Hf2TiSiC4 (space group P3m1, no. 156) / PBEsol / calculated band gap 0.7 eV
SrPdGe3 (space group Fmm2, no. 42) / PBEsol / density of states within about 0.4 eV of the Fermi level 0.331 states/eV per atom / highest zone-centre vibration of the computed cell 234.3 cm⁻¹
TaAs2 (space group P4/nmm, no. 129) / PET-OMAD-S (machine-learned potential) / shear modulus (Hill average) 43.82 GPa / Young's modulus (Hill average) 119.5 GPa / elastic constant C11 158.1 GPa / elastic constant C12 139.6 GPa / elastic constant C13 116.9 GPa / elastic constant C33 262.4 GPa
Li3ScPd4 (space group Im-3m) / PBEsol / bulk modulus 97 GPa
MgCdPd3Si (space group R3m, no. 160) / r2SCAN / calculated band gap 0.0 eV
Tl3NbO4 (space group Imm2), at 2 GPa / PBEsol (remark: without LO-TO splitting) / highest zone-center phonon 826 cm⁻¹
BeO (space group I4/m, no. 87) / PBEsol / lowest optical phonon at the zone centre (negative if imaginary) 239.6 cm⁻¹ / mean electronic relative permittivity 2.833 / long-wavelength refractive index (mean over directions) 1.683 / birefringence (extraordinary less ordinary index) 0.013; vs observed: BeO (P63mc): electronic permittivity = 2.95 (square of refractive index); BeO (bromellite, P63mc): size of the birefringence = 0.015 (at 589 nm); BeO (hexagonal, P63mc): refractive index = 1.72 (at 589 nm)
InSbO3 (space group R3m), at 4.5 GPa / HSE06+BSE / binding energy of the lowest direct exciton 0.449 eV / energy of the lowest bright exciton 4.694 eV / refractive index at 589 nm with excitons 2.227
La3YP4 (space group Pm-3m, no. 221) / PET-OMAD-S (machine-learned potential) / transverse speed of sound in a polycrystal 2.419 km/s / elastic Debye temperature 273.8 K
Li2BaTe2 (space group P-3m1, no. 164) / r²SCAN+D3(BJ) / formation energy -1.5 eV per atom
ZrTiN2 (space group R-3m) / PBEsol / phonon-limited resistivity at 300 K 15 μΩ cm
Heusler NbRu2Al, +1.5% uniaxial strain along [111], other dimensions held / r2SCAN / density of states within about 0.2 eV of the Fermi level 0.042 states/eV per atom / energy relative to the unstrained cell 4.136 meV/atom / uniaxial stress, positive in tension 5.944 GPa
SbGa3N3As (space group Cm) / PBEsol (remark: without LO-TO splitting) / highest zone-center phonon 591 cm⁻¹
CdZnPb2Bi4 (space group I-4, no. 82) / LDA / elastic constant C33 53.36 GPa / elastic constant C44 17.98 GPa / Poisson's ratio (Hill average) 0.348 / longitudinal speed of sound in a polycrystal 2.636 km/s / transverse speed of sound in a polycrystal 1.272 km/s / elastic Debye temperature 129.8 K
LaMo2Ga2C (space group P4/mmm) / HSE12s (remark: without LO-TO splitting) / highest zone-center phonon 614 cm⁻¹
InAlPAs (space group Pmm2), -1.2% biaxial strain in the (010) plane / BEEF-vdW / volume 25 Å³ per atom
RhPdAs (space group F-43m, no. 216) / PBEsol / elastic constant C44 52.48 GPa / Drude plasma energy (mean over directions) 4.988 eV / resistivity times mean free path, ρλ (mean over directions) 12.13 10⁻¹⁶ Ω m² / Poisson's ratio (Hill average) 0.434
BaAgGa (space group P4/nmm, no. 129) / PET-OMat-S (machine-learned potential) / elastic constant C44 9.77 GPa / Poisson's ratio (Hill average) 0.341 / longitudinal speed of sound in a polycrystal 2.385 km/s / transverse speed of sound in a polycrystal 1.172 km/s / elastic Debye temperature 126.5 K
AlSc2Hf (space group P4/mmm) / r²SCAN+SOC / formation energy -0.2 eV per atom
MgY2GeN4 (space group I-42m) / RPA@r²SCAN / formation energy -1.0 eV per atom
LaLuSi2O7 (space group C2, no. 5) / PBEsol / shear modulus (Hill average) 49.88 GPa / Young's modulus (Hill average) 132.8 GPa / Poisson's ratio (Hill average) 0.332 / longitudinal speed of sound in a polycrystal 6.027 km/s / transverse speed of sound in a polycrystal 3.025 km/s
Pb3Zn3TeSe5 (space group Cm, no. 8) / rVV10 / formation energy -0.4 eV per atom
LaPdMnGe2 (space group I-4m2), +2% biaxial strain in the (110) plane / r2SCAN / magnetic moment 0.8 μB per atom
wurtzite BP, +2.25% biaxial strain in the (11-20) plane / HSE06 / lattice constant a 3.234 Å / lattice constant c 5.396 Å / density 2.878 g/cm³ / mean distance to the nearest neighbour 1.969 Å / shortest distance from P to its first shell of neighbours 1.969 Å / longest distance from P to its first shell of neighbours 2.017 Å; vs observed: unstrained BP (diamond-like, F-43m): density = 2.966 g/cm³